Calculated properties

At the detailed balance with unit sticking on rev-vdW-DF2 level, ZrI3 adsorbed on Si-terminated ZrSi2(021) (axes c < a < b) (remark: this method missed its lab check on binding energies) shows a log10 of the desorption rate constant in s⁻¹ (200 °C) of -24.2, a log10 of the desorption rate constant in s⁻¹ (300 °C) of -16.9 and a log10 of the desorption rate constant in s⁻¹ (400 °C) of -11.7.
At the HSE06 on r2SCAN geometries level, P replacing N at the I$_{1}$ fault, (0001) plane, in GaN [P6$_{3}$mc] (net charge 0 e) (remark: not checked against measurements) shows a segregation energy (on the site nearest the fault plane, negative if bound) of -0.071 eV.
At the collision-limit rate theory on ωB97M-V//ωB97X-D3(BJ) level, the reaction of ScCl$_{3}$ with CH$_{3}$OH to form Sc(CH$_{3}$O)Cl$_{2}$ and HCl in the gas phase (remark: this method missed its lab check on rates; no saddle was found, and the real rate may be far lower; the pair may be trapped as a complex) shows a log10 of an upper bound on the rate constant in cm³ molecule⁻¹ s⁻¹ (100 °C, high-pressure limit) of -10.3, a log10 of an upper bound on the rate constant in cm³ molecule⁻¹ s⁻¹ (200 °C, high-pressure limit) of -10.0, a log10 of an upper bound on the rate constant in cm³ molecule⁻¹ s⁻¹ (300 °C, high-pressure limit) of -9.9 and a log10 of an upper bound on the rate constant in cm³ molecule⁻¹ s⁻¹ (400 °C, high-pressure limit) of -9.8.
According to RPBE//rev-vdW-DF2, the reaction Rh(acac)(cod)* → Rh(cod)* + acac* on Rh(111) precovered with 5.1 H per nm² (1.57 nm² cell, acac: acetylacetonate, cod: 1,5-cyclooctadiene) (remark: DFT didn't follow the whole path; an earlier saddle may be higher; the clean surface's value is doubtful) has an energy of the transition state less that on the clean surface, both relative to the gas of 0.30 eV.
According to transition-state theory on r2SCAN+rVV10, the reaction MoCl5 → MoCl4* + Cl* at a full inhibitor layer of bis(dimethylamino)dimethylsilane (bound by SiMe2(NMe2)2 → SiC6H17N2* + ½ H2; 1.9 per nm²) on pristine Ru(0001) (surface cell area 1.57 nm², p = 10 Pa) (remark: not checked against measurements; an unconfirmed saddle; the inhibitors move aside, over an unknown barrier; with estimated vibrations) has a log10 of the reverse rate constant in s⁻¹ (400 °C) of 11.7 and a log10 of the reaction probability per collision (400 °C) of 0.0.
According to CCSD(T)//ωB97X-D3(BJ), the gas-phase ion-pair formation e⁻ + SiMe2(tBu) → SiMe2⁻ + tBu⁺ + e⁻ (remark: not checked against measurements) has a thermochemical threshold energy at 0 K of 8.67 eV.
According to DD-PBE0 on HSE06 geometries, H in an interstitial position adjacent to a Si-on-N antisite (H$_{\mathrm{i}}$–Si$_{\mathrm{N}}$) in beta-N$_{4}$Si$_{3}$ (charge -1, spin 1/2, on the N site with 3 Si at a mean 1.74 Å, about C1 symmetry, nucleus: Si with 4 N at 1.71 to 1.74 Å, 4.75 Å from the atom with the most spin) (remark: this charge is never the stable one) has a net spin on the atom (in its Voronoi cell) of 0.008 electrons.
According to PBE0-D3(BJ)//ωB97X-D3(BJ), gaseous TiCp(OH)3 (name: (cyclopentadienyl)trihydroxotitanium) (remark: not checked against measurements) has a vertical ionization energy of 9.01 eV, an adiabatic ionization energy of 8.21 eV, an adiabatic electron affinity of 0.52 eV and an anion vertical detachment energy of 1.13 eV.
At the RPA@PBEsol//r2SCAN+rVV10 level, SiH$_{4}$ on a-Al$_{2}$O$_{3}$ with 7.2 F per nm² (undissociated, 0.90 molecules/nm²) (remark: not checked against measurements; one small patch, and a learned potential made the glass; the surface is metastable, as it has a lower form) shows an adsorption energy (negative if bound) of -0.31 eV.
At the r2SCAN+rVV10 level, a neutral Al atom on Ga's site in adsorbate-free GaAs(111)A in its (2×2) phase (1.66 nm² slab cell) shows a mean length of the Al atom's bonds to the host (in the top atomic layer) of 2.42 Å, a mean length of the Al atom's bonds to the host (in the third atomic layer) of 2.47 Å and a mean length of the Al atom's bonds to the host (in the fifth atomic layer) of 2.45 Å.
At the r2SCAN level, wurtzite AlN with Ca on 16.7% of the cation sites and Si on 16.7% of the cation sites ((0001) film at -3% biaxial strain, one quasi-random Al32Ca8Si8N48 cell) (remark: the same calculation in r2SCAN+rVV10 missed its lab check) shows an optical permittivity perpendicular to c of 4.43 and an optical permittivity along c of 4.63.
According to PBE0-D3(BJ)//ωB97X-D3(BJ), gaseous C6F14 (name: perfluorohexane) (remark: not checked against measurements) has an adiabatic electron affinity (the anion is much stretched) of 0.15 eV and an anion vertical detachment energy (the anion is much stretched) of 3.23 eV.